monoclinic ZrO2 (P21/c), vacancy on Zr's site, charge -4 by DFT-r2SCAN (remark: a lower structure may have been missed; this charge state may not be the stable one) => d(vacancy–O) for the closest O 2.17 Å, d(vacancy–O) for the 2nd nearest O 2.20 Å, radial distance r from the vacancy centre (3rd nearest O atom) 2.36 Å, separation between the vacancy and its 4th closest O atom 2.43 Å, vacancy–O distance (5th–6th nearest O atoms) 2.46 Å, separation between the vacancy and its 7th closest O atom 2.49 Å